Computed values

monoclinic zirconia (No. 14), niobium–strontium complex (Nb(Zr)–Sr(Zr)), charge 0, spin 1/2, about C1 symmetry, nucleus: Zr with 7 O at 2.03 to 2.48 Å, 2.04 Å from the atom with the most spin by HSE06 (remark: this charge is never the stable one; the isotropic part lacks core polarization) → axial ⁹¹Zr hyperfine coupling b (A∥ = a + 2b) 0.79 MHz
HZO (HfZrO₄) (No. 7), lanthanum incorporated on the hafnium sublattice (La(Hf)), polar orthorhombic phase, Hf and Zr in alternate (001) planes, charge +2, spin 3/2, about C1 symmetry, nucleus: Zr with 7 O at 2.03 to 2.28 Å, 8.26 Å from the atom with the most spin by r²SCAN on HSE06 geometries (remark: a lower, rearranged state exists; the defect's images may have set the spin's place; the isotropic part lacks core polarization; in a test radical the isotropic part was over 25% off the all-electron value) → axial ⁹¹Zr hyperfine coupling b (A∥ = a + 2b) -1.91 MHz
monoclinic HfO2 (P21/c), Lu on Hf's site next to Zr on Hf's site, charge 0, spin 1/2, about C1 symmetry, nucleus: Zr with 7 O at 2.01 to 2.27 Å, part of the defect, 3.8 Å from the atom with the most spin by HSE06 (remark: the isotropic part lacks core polarization) → axial ⁹¹Zr hyperfine coupling b (A∥ = a + 2b) -0.08 MHz